## orthorhombic iridium monosilicide (IrSi) (Pnma, No. 62), bound I–vacancy pair, with the vacancy on the Ir site,, I with 6 Si and 4 Ir neighbors, incl. vacancy formation, μ_I from HI with H$_{2}$ released, μ_Ir from pure Ir
PBEsol on rescaled r2SCAN geometries results
remark: not checked against measurements
E$_{sol}$ (no ZPE): 5.15 eV
solution energy E$_{sol}$ with r²SCAN ZPE: 5.17 eV

## bulk CdTe (F-43m) in which 6.25% of the cadmium sites are occupied by aluminum (impurity density 9.0×10²⁰ cm⁻³), regular array of uncharged dopant atoms, r2SCAN+rVV10-optimized cell of the undoped host, spin-orbit effects omitted
HSE06 on r2SCAN geometries results
remark: this method missed its lab check
band-filling shift of the absorption edge for as many electrons in the rigid bands of the dopant-free host: 1.327 eV
Drude effective mass of the dopant-free host with as many conduction electrons, modelled with rigid bands: 0.359 m_0
ħω_p (unscreened, undoped host in the RBA, equal electron density): 1.86 eV

## θ-aluminum(III) oxide, N at the O position, O site type: 3 × Al at mean 1.79 Å, spin polarization 1 μB at q = 0 and 0 μB at q = -1, metastable minimum used for q = -1
HISS + one-dimensional multiphonon theory with HSE06 coupling results
remark: other routes probably dominate; such values missed their lab check badly, and real capture can be far faster
direct nonradiative multiphonon hole capture cross section at T = 300 K, initial charge state -1: 6.9e-22 cm²

## amorphous InZnO_x (In/Zn = 1/1), In atom (bonded to 5 O; 2.76 Å from the defect) at an O vacancy (charge +2; the missing O was bonded to 4 In; nearest metals In at 2.2 Å, In at 2.3 Å, In at 2.4 Å, In at 2.8 Å and Zn at 3.2 Å)
HSE06 on r2SCAN geometries results
remark: such values missed their lab check, which had only other elements; a learned potential made the glass; the sign means little, as η is near 1
¹¹⁵In quadrupolar coupling constant C_Q: 266 MHz